Calculated properties

Calculations on hexagonal Cs2Ag2SeTe [No. 187] (fixed Rb2Ag2SeTe cell) with AM05 yield a theoretical VBM–CBM gap of 0.40 eV.